First-principles data

bismuth indate (Pnma) was studied in r2SCAN, where its E_form equals -1.56 eV/atom.
Within PET-OMAD-S (machine-learned potential), IrB3 (P-6m2) is found to have an E_form of -0.06 eV/atom.
FeIr2Pd (R-3m) was studied in HSE06 (remark: doubtful: it includes the strain energy of another functional's geometry), where its E_form equals -0.05 eV/atom.
Mn2CuCoSe4 (P-42m) was studied in r²SCAN-L (remark: doubtful: it includes the strain energy of another functional's geometry), where its E_form equals -0.44 eV/atom.
PdGaO2 (R-3m) was studied in N12 (remark: doubtful: it includes the strain energy of another functional's geometry), where its E_form equals -1.27 eV/atom.
Within PET-OMat-S (machine-learned potential), PdCd3 (P63/mmc) is found to have an E_form of -0.23 eV/atom.
Nb2AsP (C2) was studied in r²SCAN+D3(BJ), where its E_form equals -0.98 eV/atom.
Within HSE06, BaNiO2 (P3121) is found to have an E_form of -1.99 eV/atom.
Within SCAN, NbSn2PtTe2Se6 (P-1) (remark: doubtful: it includes the strain energy of another functional's geometry) is found to have an E_form of -0.40 eV/atom.
Within r2SCAN, Nb4Ru5Ir (P-1) is found to have an E_form of -0.30 eV/atom.
Within r2SCAN, Sc5AsSe4 (Immm) is found to have an E_form of -1.81 eV/atom.
Within PBEsol, CsHg2TlTeSe3 (P1) is found to have an E_form of -0.38 eV/atom.
Within SevenNet-l3i5 (machine-learned potential), Ba8Ga3FeSe4 (Cm) is found to have an E_form of -1.08 eV/atom.
Within LDA, Sc6CuTeSe (P-6) (remark: doubtful: it includes the strain energy of another functional's geometry) is found to have an E_form of -0.73 eV/atom.
Within optPBE-vdW, FeCoNi (Pnma) (remark: doubtful: it includes the strain energy of another functional's geometry) is found to have an E_form of 0.03 eV/atom.
PtPdNi2Ge4 (Pm) was studied in LAK (remark: doubtful: it includes the strain energy of another functional's geometry), where its E_form equals -0.25 eV/atom.
Fe4RuCo4Ni (Pm) was studied in BLYP (remark: doubtful: it includes the strain energy of another functional's geometry), where its E_form equals 0.07 eV/atom.
In2AlAs3 (Imm2) was studied in PET-OMat-S (machine-learned potential), where its E_form equals -0.31 eV/atom.
TiAu2Cu (P4/mmm) was studied in r2SCAN, where its E_form equals -0.29 eV/atom.
Within PBEsol+D3(BJ), Li2AgPSe4 (I-42m) is found to have an E_form of -0.47 eV/atom.
InHBr (C2/m) was studied in r2SCAN, where its E_form equals -0.53 eV/atom.
Ni2Cu2Al2In (Amm2) was studied in HSE06 (remark: doubtful: it includes the strain energy of another functional's geometry), where its E_form equals -0.28 eV/atom.
Nb3MoCN2 (Immm) was studied in WC (remark: doubtful: it includes the strain energy of another functional's geometry), where its E_form equals -1.00 eV/atom.
Ta8RuAlC6 (P-6m2) was studied in r2SCAN, where its E_form equals -0.66 eV/atom.
Within HSE06, Ba2CaCu2ZnO6 (P4/mmm) (remark: doubtful: it includes the strain energy of another functional's geometry) is found to have an E_form of -1.76 eV/atom.
Within SevenNet-l3i5 (machine-learned potential), Sr2Pd2Ag (P4/mbm) is found to have an E_form of -0.49 eV/atom.
Ta2NbWC2 (P3m1) was studied in OFR2 (remark: doubtful: it includes the strain energy of another functional's geometry), where its E_form equals -0.51 eV/atom.
ScAuZn (P-62m) was studied in vdW-DF3-opt2 (remark: doubtful: it includes the strain energy of another functional's geometry), where its E_form equals -0.66 eV/atom.
Within optPBE-vdW, BaCoRhGe2 (I-4m2) (remark: doubtful: it includes the strain energy of another functional's geometry) is found to have an E_form of -0.56 eV/atom.
Nb2Mo3Si10 (Fmmm) was studied in HSE06 (remark: doubtful: it includes the strain energy of another functional's geometry), where its E_form equals -0.52 eV/atom.
Within PBEsol, PtNi2Cu3 (Cm) is found to have an E_form of -0.02 eV/atom.
Ba3NF3 (P21/m) was studied in r2SCAN, where its E_form equals -2.88 eV/atom.